Relaxed structures from a DFT study of these cases:
- interstitial H in TaSi2 (P6222)
- interstitial H next to a vacancy of Ta in TaSi2 (P6222)
- off-center H on Si's site in TaSi2 (P6222)

They can include metastable forms and reference structures, such as a clean host or a free molecule. Learned potentials proposed many of the starting structures, and made any amorphous part.

A periodic cell (HSi161Ta81), relaxed in r2SCAN:
243
Lattice="14.3266 0 0 -7.1633 12.4072 0 0 0 19.6811" pbc="T T T"
Si 1.184 0.71 1.12
Si 5.897 0.66 1.111
Si 10.692 0.655 1.092
Ta 3.603 2.072 1.054
Ta 8.365 2.069 1.092
Ta 13.132 2.066 1.09
Si 6.035 3.48 1.086
Si 10.807 3.478 1.093
Si -1.237 4.788 1.079
Si 3.503 4.756 1.13
Si 8.304 4.794 1.094
Ta 1.194 6.213 1.092
Ta 5.969 6.202 1.091
Ta 10.744 6.203 1.093
Si -1.135 7.614 1.093
Si 3.641 7.612 1.095
Si 8.417 7.616 1.094
Si -3.632 8.925 1.091
Si 1.139 8.925 1.093
Si 5.914 8.93 1.095
Ta -5.962 10.346 1.101
Ta -1.185 10.335 1.091
Ta 3.586 10.343 1.093
Si -3.513 11.752 1.089
Si 1.252 11.753 1.095
Si 6.039 11.76 1.095
Si 1.3 3.444 1.181
Ta 7.159 0.006 3.28
Ta 11.946 0.006 3.282
Si 9.552 1.309 3.281
Si 0.101 1.382 3.263
Si 4.674 1.376 3.285
Si 7.159 2.811 3.276
Si 11.95 2.811 3.283
Ta -0.042 4.15 3.276
Ta 9.553 4.131 3.281
Ta 4.828 4.158 3.277
Si -2.378 5.436 3.273
Si 2.387 5.369 3.266
Si 7.163 5.44 3.28
Si 0.006 6.95 3.283
Si 4.772 6.95 3.276
Si 9.553 6.953 3.28
Ta -2.386 8.269 3.282
Ta 2.388 8.251 3.28
Ta 7.164 8.272 3.279
Si -4.775 9.578 3.281
Si 0.004 9.581 3.281
Si 4.774 9.581 3.278
Si -2.379 11.103 3.276
Si 2.389 11.098 3.281
Si 7.159 11.108 3.283
Ta -4.774 12.33 3.28
H 2.513 2.741 4.308
Si 3.528 3.474 5.438
Si 1.235 4.781 5.449
Si 3.617 0.65 5.461
Si 8.414 0.653 5.468
Si 13.208 0.663 5.454
Ta 1.202 2.074 5.488
Ta 5.956 2.071 5.463
Ta 10.742 2.068 5.468
Si -1.252 3.476 5.472
Si 8.298 3.475 5.467
Si 6.036 4.796 5.474
Si 10.804 4.792 5.465
Ta -1.19 6.2 5.469
Ta 3.583 6.193 5.46
Ta 8.362 6.201 5.468
Si -3.64 7.613 5.466
Si 1.137 7.612 5.466
Si 5.91 7.614 5.465
Si -1.135 8.928 5.466
Si 3.638 8.924 5.467
Si 8.41 8.924 5.469
Ta -3.581 10.338 5.462
Ta 1.193 10.342 5.468
Ta 5.963 10.338 5.468
Si -6.034 11.749 5.47
Si -1.255 11.756 5.464
Si 3.526 11.752 5.465
Ta 3.583 2.071 7.649
Si 3.637 7.613 7.649
Si 6.025 11.755 7.649
Si 1.142 0.659 7.654
Si 5.91 0.655 7.651
Si 10.688 0.655 7.654
Ta -1.192 2.068 7.655
Ta 8.357 2.067 7.656
Si 1.259 3.49 7.654
Si 6.025 3.479 7.654
Si 10.801 3.48 7.654
Si -1.251 4.791 7.655
Si 3.522 4.787 7.651
Si 8.3 4.79 7.655
Ta -3.582 6.203 7.655
Ta 1.193 6.203 7.651
Ta 5.968 6.204 7.656
Si -1.137 7.616 7.653
Si 8.413 7.615 7.654
Si -3.64 8.928 7.652
Si 1.136 8.926 7.652
Si 5.911 8.927 7.654
Ta -1.193 10.34 7.654
Ta 3.581 10.338 7.653
Ta 8.356 10.338 7.655
Si -3.524 11.752 7.652
Si 1.251 11.751 7.653
Ta 2.388 -0.001 9.842
Ta 7.162 0 9.84
Ta 11.938 0 9.841
Si 0.002 1.312 9.839
Si 4.775 1.312 9.839
Si 9.551 1.31 9.84
Si 2.39 2.823 9.841
Si 7.162 2.825 9.84
Si 11.94 2.823 9.841
Ta 0 4.135 9.842
Ta 4.777 4.138 9.843
Ta 9.552 4.135 9.842
Si -2.387 5.447 9.841
Si 2.389 5.449 9.839
Si 7.164 5.447 9.842
Si 0 6.96 9.84
Si 4.774 6.96 9.84
Si 9.551 6.96 9.841
Ta -2.388 8.271 9.84
Ta 2.388 8.272 9.84
Ta 7.163 8.271 9.841
Si -4.776 9.583 9.841
Si 0 9.583 9.84
Si 4.776 9.584 9.84
Si -2.388 11.095 9.84
Si 2.388 11.095 9.84
Si 7.162 11.096 9.839
Si 3.639 0.656 12.027
Si 8.414 0.656 12.027
Si 13.19 0.656 12.028
Ta 1.194 2.068 12.027
Ta 5.969 2.068 12.027
Ta 10.745 2.068 12.027
Si -1.252 3.48 12.028
Si 3.524 3.481 12.029
Si 8.299 3.479 12.028
Si 1.253 4.792 12.027
Si 6.027 4.792 12.028
Si 10.803 4.792 12.028
Ta -1.193 6.203 12.027
Ta 3.582 6.204 12.028
Ta 8.358 6.203 12.028
Si -3.639 7.616 12.027
Si 1.136 7.616 12.027
Si 5.911 7.616 12.027
Si -1.136 8.927 12.027
Si 3.64 8.927 12.027
Si 8.415 8.927 12.027
Ta -3.582 10.339 12.028
Ta 1.193 10.34 12.027
Ta 5.969 10.339 12.028
Si -6.028 11.751 12.027
Si -1.252 11.751 12.027
Si 3.523 11.751 12.027
Si 1.136 0.656 14.214
Si 5.911 0.656 14.213
Si 10.687 0.656 14.214
Ta -1.194 2.069 14.214
Ta 3.581 2.068 14.215
Ta 8.357 2.068 14.214
Si 1.251 3.481 14.215
Si 6.027 3.48 14.214
Si 10.803 3.479 14.214
Si -1.252 4.792 14.214
Si 3.521 4.795 14.218
Si 8.299 4.792 14.214
Ta -3.582 6.203 14.214
Ta 1.194 6.204 14.213
Ta 5.969 6.204 14.215
Si -1.135 7.616 14.214
Si 3.64 7.616 14.215
Si 8.414 7.616 14.214
Si -3.64 8.927 14.214
Si 1.136 8.928 14.214
Si 5.911 8.927 14.215
Ta -5.969 10.339 14.214
Ta -1.194 10.339 14.213
Ta 3.582 10.34 14.214
Si -3.523 11.751 14.214
Si 1.253 11.751 14.214
Si 6.028 11.751 14.215
Ta 2.388 0 16.399
Ta 7.165 -0.001 16.398
Ta 11.94 0 16.4
Si 0 1.313 16.4
Si 4.775 1.31 16.401
Si 9.55 1.311 16.401
Si 2.387 2.827 16.401
Si 7.161 2.822 16.401
Si 11.94 2.824 16.402
Ta 0 4.137 16.402
Ta 4.776 4.137 16.399
Ta 9.55 4.134 16.4
Si -2.389 5.447 16.399
Si 2.379 5.448 16.412
Si 7.162 5.447 16.401
Si 0.003 6.958 16.4
Si 4.774 6.958 16.404
Si 9.551 6.96 16.4
Ta -2.388 8.272 16.399
Ta 2.389 8.272 16.401
Ta 7.163 8.272 16.402
Si -4.775 9.585 16.401
Si 0 9.584 16.4
Si 4.776 9.583 16.402
Si -2.385 11.096 16.401
Si 2.388 11.095 16.401
Si 7.167 11.096 16.404
Si 3.633 0.661 18.588
Si 8.413 0.655 18.587
Si 13.193 0.655 18.587
Ta 1.189 2.071 18.582
Ta 5.961 2.066 18.592
Ta 10.742 2.068 18.585
Si -1.249 3.477 18.588
Si 3.517 3.484 18.585
Si 8.299 3.483 18.588
Si 1.246 4.766 18.624
Si 6.023 4.794 18.587
Si 10.804 4.791 18.587
Ta -1.192 6.204 18.583
Ta 3.581 6.202 18.595
Ta 8.358 6.204 18.586
Si -3.638 7.615 18.587
Si 1.14 7.614 18.585
Si 5.912 7.617 18.588
Si -1.136 8.927 18.586
Si 3.64 8.926 18.59
Si 8.415 8.933 18.589
Ta -3.579 10.338 18.587
Ta 1.193 10.34 18.587
Ta 5.969 10.34 18.588
Si -6.027 11.763 18.598
Si -1.249 11.756 18.591
Si 3.524 11.751 18.588

A periodic cell (HSi161Ta81), relaxed in r2SCAN:
243
Lattice="14.3266 0 0 -7.1633 12.4072 0 0 0 19.6811" pbc="T T T"
Ta 3.607 2.068 1.035
Si 1.184 0.707 1.119
Si 5.894 0.661 1.115
Si 10.689 0.656 1.092
Ta 8.359 2.067 1.091
Ta 13.129 2.064 1.094
Si 1.28 3.48 1.101
Si 6.027 3.479 1.089
Si 10.802 3.477 1.094
Si 3.49 4.744 1.137
Si -1.246 4.785 1.088
Si 8.3 4.792 1.096
Ta -3.582 6.203 1.092
Ta 1.189 6.204 1.096
Ta 5.966 6.203 1.094
Si -1.135 7.616 1.094
Si 3.638 7.611 1.099
Si 8.415 7.614 1.095
Si -3.634 8.926 1.09
Si 1.137 8.929 1.097
Si 5.911 8.929 1.096
Ta -5.965 10.345 1.099
Ta -1.187 10.335 1.092
Ta 3.583 10.343 1.094
Si -3.515 11.753 1.087
Si 1.249 11.753 1.096
Si 6.035 11.757 1.093
H 1.591 3.278 2.777
Ta 7.159 0.008 3.282
Ta 11.944 0.007 3.279
Si 0.075 1.346 3.282
Si 9.551 1.312 3.28
Si 4.648 1.401 3.295
Si 7.155 2.812 3.277
Si 11.943 2.817 3.279
Ta -0.005 4.132 3.277
Ta 9.554 4.133 3.281
Ta 4.813 4.151 3.283
Si -2.392 5.449 3.277
Si 2.397 5.427 3.296
Si 7.155 5.436 3.286
Si 0.003 6.958 3.284
Si 4.772 6.951 3.278
Si 9.55 6.953 3.28
Ta -2.388 8.273 3.28
Ta 2.387 8.263 3.282
Ta 7.162 8.27 3.28
Si -4.777 9.579 3.279
Si 0 9.585 3.283
Si 4.774 9.583 3.279
Si -2.382 11.114 3.277
Si 2.386 11.102 3.281
Si 7.155 11.103 3.282
Ta -4.777 12.333 3.282
Si 3.591 0.707 5.444
Si 3.478 3.439 5.382
Si 1.276 4.763 5.443
Si 8.414 0.657 5.47
Si 13.197 0.659 5.457
Ta 1.174 2.073 5.505
Ta 5.972 2.063 5.467
Ta 10.743 2.07 5.467
Si -1.247 3.479 5.468
Si 8.297 3.478 5.466
Si 6.013 4.785 5.48
Si 10.801 4.792 5.468
Ta -1.193 6.203 5.464
Ta 3.585 6.215 5.473
Ta 8.357 6.204 5.467
Si -3.641 7.616 5.465
Si 1.134 7.615 5.465
Si 5.912 7.615 5.468
Si -1.14 8.931 5.465
Si 3.64 8.925 5.47
Si 8.408 8.926 5.47
Ta -3.588 10.346 5.46
Ta 1.189 10.345 5.468
Ta 5.962 10.336 5.47
Si -6.037 11.751 5.474
Si -1.263 11.761 5.466
Si 3.525 11.753 5.466
Si 3.531 4.764 7.617
Ta 1.197 6.203 7.648
Si -3.522 11.763 7.643
Si 1.141 0.66 7.654
Si 5.909 0.655 7.653
Si 10.69 0.657 7.654
Ta -1.185 2.066 7.65
Ta 3.584 2.068 7.662
Ta 8.36 2.068 7.657
Si 1.258 3.483 7.658
Si 6.025 3.476 7.652
Si 10.805 3.482 7.653
Si -1.247 4.794 7.652
Si 8.299 4.79 7.653
Ta -3.581 6.204 7.654
Ta 5.969 6.204 7.657
Si -1.135 7.616 7.651
Si 3.637 7.614 7.659
Si 8.415 7.615 7.655
Si -3.639 8.932 7.652
Si 1.136 8.927 7.653
Si 5.912 8.927 7.656
Ta -1.192 10.34 7.653
Ta 3.583 10.341 7.655
Ta 8.356 10.338 7.656
Si 1.252 11.752 7.654
Si 6.025 11.754 7.653
Ta 2.388 0 9.841
Ta 7.163 0.001 9.84
Ta 11.937 -0.001 9.844
Si 0.001 1.31 9.84
Si 4.777 1.312 9.842
Si 9.552 1.312 9.84
Si 2.389 2.827 9.841
Si 7.163 2.824 9.839
Si 11.942 2.822 9.84
Ta 0 4.137 9.841
Ta 4.777 4.137 9.838
Ta 9.553 4.134 9.841
Si -2.386 5.447 9.839
Si 2.397 5.447 9.829
Si 7.165 5.447 9.842
Si 0.002 6.958 9.837
Si 4.774 6.958 9.841
Si 9.552 6.96 9.841
Ta -2.387 8.271 9.839
Ta 2.387 8.272 9.841
Ta 7.164 8.272 9.842
Si -4.775 9.584 9.84
Si 0 9.583 9.84
Si 4.776 9.584 9.842
Si -2.391 11.095 9.837
Si 2.388 11.096 9.841
Si 7.162 11.096 9.841
Si 3.639 0.656 12.026
Si 8.415 0.656 12.027
Si 13.191 0.655 12.028
Ta 1.195 2.068 12.026
Ta 5.97 2.069 12.027
Ta 10.746 2.068 12.027
Si -1.251 3.48 12.026
Si 3.525 3.481 12.026
Si 8.3 3.48 12.027
Si 1.255 4.795 12.023
Si 6.028 4.793 12.027
Si 10.804 4.792 12.027
Ta -1.193 6.204 12.026
Ta 3.582 6.205 12.028
Ta 8.358 6.203 12.028
Si -3.639 7.616 12.027
Si 1.136 7.616 12.027
Si 5.911 7.616 12.028
Si -1.136 8.927 12.026
Si 3.64 8.928 12.028
Si 8.416 8.927 12.027
Ta -3.582 10.339 12.027
Ta 1.194 10.34 12.027
Ta 5.97 10.339 12.029
Si -6.027 11.751 12.027
Si -1.252 11.75 12.025
Si 3.523 11.751 12.028
Si 1.137 0.657 14.213
Si 5.912 0.655 14.212
Si 10.688 0.656 14.214
Ta -1.194 2.069 14.213
Ta 3.581 2.068 14.213
Ta 8.357 2.068 14.214
Si 1.252 3.482 14.211
Si 6.028 3.48 14.214
Si 10.803 3.48 14.214
Si -1.253 4.793 14.212
Si 3.522 4.793 14.214
Si 8.298 4.791 14.214
Ta -3.583 6.204 14.214
Ta 1.194 6.204 14.213
Ta 5.968 6.204 14.216
Si -1.136 7.616 14.213
Si 3.64 7.616 14.215
Si 8.414 7.616 14.215
Si -3.64 8.927 14.214
Si 1.136 8.927 14.214
Si 5.911 8.927 14.216
Ta -5.969 10.339 14.214
Ta -1.193 10.339 14.212
Ta 3.582 10.34 14.215
Si -3.523 11.751 14.214
Si 1.253 11.751 14.214
Si 6.028 11.75 14.216
Ta 2.387 -0.001 16.398
Ta 11.939 0 16.401
Si -0.001 1.311 16.397
Si 4.775 1.309 16.399
Si 9.55 1.311 16.402
Si 2.387 2.827 16.397
Si 7.162 2.821 16.401
Si 11.938 2.822 16.401
Ta -0.002 4.136 16.396
Ta 4.776 4.137 16.399
Ta 9.55 4.133 16.4
Si -2.389 5.446 16.4
Si 2.385 5.449 16.405
Si 7.161 5.446 16.402
Si -0.001 6.96 16.399
Si 4.772 6.957 16.407
Si 9.55 6.959 16.401
Ta -2.388 8.271 16.4
Ta 2.388 8.271 16.402
Ta 7.162 8.27 16.403
Si -4.777 9.584 16.401
Si -0.001 9.584 16.401
Si 4.775 9.583 16.403
Si -2.385 11.095 16.401
Si 2.388 11.094 16.402
Si 7.166 11.094 16.404
Ta 0.001 12.405 16.398
Si 3.636 0.655 18.581
Si 8.414 0.655 18.588
Si 13.195 0.656 18.589
Ta 1.192 2.071 18.575
Ta 5.96 2.064 18.591
Ta 10.743 2.068 18.586
Si -1.25 3.475 18.585
Si 3.52 3.483 18.577
Si 8.297 3.483 18.589
Si 1.244 4.788 18.588
Si 6.022 4.793 18.589
Si 10.803 4.789 18.588
Ta -1.192 6.202 18.587
Ta 3.576 6.2 18.601
Ta 8.356 6.203 18.588
Si -3.64 7.615 18.587
Si 1.138 7.614 18.587
Si 5.911 7.615 18.589
Si -1.137 8.927 18.587
Si 3.639 8.924 18.592
Si 8.414 8.932 18.59
Ta -3.58 10.337 18.586
Ta 1.192 10.339 18.589
Ta 5.97 10.339 18.589
Si -6.028 11.763 18.598
Si -1.249 11.756 18.592
Si 3.524 11.751 18.589

A periodic cell (HSi161Ta81), relaxed in r2SCAN:
243
Lattice="14.3266 0 0 -7.1633 12.4072 0 0 0 19.6811" pbc="T T T"
Ta 3.599 2.071 1.045
Si 1.195 0.721 1.118
Si 5.894 0.66 1.114
Si 10.691 0.655 1.092
Ta -1.185 2.064 1.1
Ta 8.362 2.067 1.092
Si 1.298 3.448 1.147
Si 6.031 3.481 1.089
Si 10.809 3.476 1.094
Si 3.495 4.749 1.139
Si -1.233 4.786 1.091
Si 8.303 4.792 1.096
Ta -3.578 6.201 1.093
Ta 1.195 6.212 1.093
Ta 5.97 6.203 1.092
Si -1.134 7.613 1.094
Si 3.641 7.612 1.096
Si 8.417 7.613 1.094
Si -3.632 8.924 1.089
Si 1.139 8.925 1.094
Si 5.913 8.927 1.095
Ta -5.963 10.343 1.097
Ta -1.186 10.334 1.091
Ta 3.584 10.342 1.093
Si -3.513 11.751 1.087
Si 1.25 11.752 1.095
Si 6.038 11.756 1.092
Ta 7.158 0.006 3.282
Si 0.043 1.286 3.268
Si 9.552 1.307 3.28
Si 4.652 1.395 3.293
Si 7.155 2.81 3.277
Si 11.942 2.813 3.28
Ta -0.003 4.122 3.29
Ta 4.817 4.149 3.284
Ta 9.556 4.13 3.281
Si -2.39 5.44 3.282
Si 2.398 5.408 3.276
Si 7.157 5.434 3.285
Si 4.772 6.947 3.276
Si 0.002 6.954 3.282
Si 9.552 6.95 3.279
Ta -2.387 8.271 3.28
Ta 2.388 8.254 3.281
Ta 7.163 8.266 3.279
Si -4.774 9.574 3.278
Si 0.001 9.582 3.282
Si 4.772 9.578 3.28
Si -2.38 11.109 3.276
Si 2.384 11.096 3.28
Si 7.156 11.085 3.28
Ta -4.777 12.322 3.279
Ta 4.776 12.399 3.279
H 1.494 2.957 3.713
Si 3.595 0.704 5.438
Ta 1.175 2.099 5.449
Si 3.497 3.437 5.4
Si 8.413 0.655 5.47
Si 13.19 0.663 5.459
Ta 5.972 2.063 5.467
Ta 10.741 2.07 5.467
Si -1.249 3.48 5.473
Si 8.298 3.476 5.466
Si 1.261 4.804 5.46
Si 6.018 4.786 5.479
Si 10.801 4.793 5.467
Ta -1.193 6.204 5.468
Ta 3.584 6.211 5.467
Ta 8.36 6.202 5.467
Si -3.641 7.615 5.466
Si 1.133 7.616 5.466
Si 5.912 7.613 5.467
Si -1.139 8.931 5.466
Si 3.64 8.923 5.471
Si 8.409 8.924 5.469
Ta -3.589 10.346 5.46
Ta 1.188 10.343 5.468
Ta 5.964 10.339 5.469
Si -6.032 11.752 5.474
Si -1.262 11.759 5.465
Si 3.523 11.752 5.468
Si 1.251 3.48 7.647
Si 3.528 4.767 7.619
Si -3.523 11.762 7.642
Si 1.143 0.662 7.653
Si 5.908 0.655 7.653
Si 10.688 0.657 7.654
Ta -1.188 2.067 7.65
Ta 3.581 2.066 7.66
Ta 8.361 2.068 7.656
Si 6.025 3.475 7.652
Si 10.804 3.482 7.654
Si -1.249 4.795 7.654
Si 8.299 4.79 7.654
Ta -3.582 6.205 7.655
Ta 1.194 6.206 7.656
Ta 5.969 6.203 7.657
Si -1.137 7.618 7.653
Si 3.637 7.613 7.655
Si 8.414 7.615 7.654
Si -3.64 8.931 7.651
Si 1.136 8.928 7.654
Si 5.911 8.926 7.655
Ta -5.971 10.34 7.653
Ta -1.193 10.34 7.653
Ta 3.582 10.34 7.655
Si 1.251 11.751 7.655
Si 6.026 11.755 7.653
Ta 2.387 0.001 9.84
Ta 7.162 0.001 9.84
Ta 11.938 0 9.842
Si 0.001 1.311 9.84
Si 4.774 1.312 9.841
Si 9.551 1.311 9.84
Si 2.388 2.827 9.84
Si 7.163 2.824 9.839
Si 11.942 2.824 9.84
Ta 0 4.138 9.84
Ta 4.775 4.135 9.836
Ta 9.552 4.135 9.842
Si -2.387 5.448 9.84
Si 2.395 5.446 9.832
Si 7.165 5.447 9.842
Si 0 6.961 9.841
Si 4.774 6.959 9.84
Si 9.551 6.96 9.841
Ta -2.388 8.272 9.84
Ta 2.388 8.272 9.841
Ta 7.163 8.272 9.841
Si -4.776 9.585 9.84
Si 0 9.584 9.84
Si 4.776 9.584 9.841
Si -2.391 11.096 9.838
Si 2.388 11.096 9.841
Si 7.163 11.096 9.84
Si 3.638 0.656 12.026
Si 8.415 0.657 12.027
Si 13.191 0.656 12.028
Ta 1.195 2.069 12.027
Ta 5.969 2.069 12.027
Ta 10.745 2.068 12.027
Si -1.251 3.481 12.027
Si 3.525 3.482 12.026
Si 8.299 3.48 12.027
Si 1.254 4.795 12.023
Si 6.026 4.793 12.027
Si 10.804 4.792 12.028
Ta -1.194 6.204 12.027
Ta 3.582 6.204 12.027
Ta 8.357 6.204 12.027
Si -3.639 7.616 12.027
Si 1.136 7.616 12.027
Si 5.911 7.616 12.027
Si -1.136 8.928 12.027
Si 3.64 8.928 12.028
Si 8.415 8.928 12.027
Ta -3.582 10.339 12.027
Ta 1.194 10.34 12.027
Ta 5.97 10.34 12.028
Si -6.027 11.751 12.027
Si -1.253 11.751 12.026
Si 3.523 11.752 12.028
Si 1.137 0.656 14.213
Si 5.912 0.656 14.213
Si 10.688 0.657 14.214
Ta -1.194 2.069 14.213
Ta 3.581 2.068 14.213
Ta 8.357 2.068 14.214
Si 1.251 3.482 14.213
Si 6.027 3.48 14.214
Si 10.803 3.48 14.214
Si -1.252 4.793 14.214
Si 3.521 4.794 14.217
Si 8.299 4.792 14.214
Ta -3.582 6.203 14.214
Ta 1.194 6.205 14.213
Ta 5.969 6.204 14.215
Si -1.135 7.616 14.214
Si 3.64 7.616 14.215
Si 8.414 7.616 14.214
Si -3.64 8.927 14.214
Si 1.136 8.927 14.214
Si 5.912 8.927 14.215
Ta -5.969 10.339 14.214
Ta -1.194 10.339 14.213
Ta 3.582 10.34 14.214
Si -3.523 11.751 14.213
Si 1.253 11.751 14.214
Si 6.028 11.75 14.215
Ta 2.387 0 16.398
Ta 11.939 -0.001 16.401
Si -0.001 1.311 16.396
Si 4.775 1.31 16.4
Si 9.55 1.311 16.402
Si 2.388 2.828 16.398
Si 7.161 2.822 16.402
Si 11.94 2.823 16.402
Ta 0 4.136 16.402
Ta 4.776 4.137 16.399
Ta 9.55 4.133 16.4
Si -2.388 5.446 16.401
Si 2.381 5.449 16.41
Si 7.162 5.446 16.402
Si 0.002 6.958 16.402
Si 4.773 6.957 16.406
Si 9.551 6.959 16.401
Ta -2.388 8.271 16.399
Ta 2.388 8.272 16.402
Ta 7.163 8.271 16.402
Si -4.776 9.584 16.401
Si 0 9.583 16.401
Si 4.775 9.583 16.402
Si -2.385 11.095 16.401
Si 2.388 11.095 16.401
Si 7.167 11.095 16.404
Ta 0.001 12.405 16.399
Si 3.634 0.658 18.583
Si 8.413 0.655 18.588
Si 13.193 0.656 18.588
Ta 1.189 2.068 18.571
Ta 5.961 2.065 18.592
Ta 10.742 2.067 18.585
Si -1.249 3.473 18.59
Si 3.517 3.483 18.582
Si 8.299 3.482 18.589
Si 1.246 4.769 18.617
Si 6.022 4.793 18.588
Si 10.805 4.789 18.588
Ta -1.191 6.201 18.587
Ta 3.579 6.2 18.598
Ta 8.358 6.202 18.587
Si -3.638 7.613 18.587
Si 1.14 7.613 18.587
Si 5.912 7.615 18.588
Si -1.136 8.925 18.586
Si 3.64 8.925 18.591
Si 8.416 8.93 18.589
Ta -3.58 10.336 18.586
Ta 1.192 10.339 18.588
Ta 5.97 10.339 18.588
Si -6.028 11.762 18.598
Si -1.249 11.756 18.592
Si 3.524 11.75 18.588
